First-principles data

crystal  symmetry  case  method  density of states within about 0.2 eV of the Fermi level [states/eV per atom]
IrPdRu (11-20)  P3m1  8.1 Å thick  rev-vdW-DF2  1.349
rutile-type PdF2  P42/mnm  (001) surface, 5.2 Å film  WC  0.944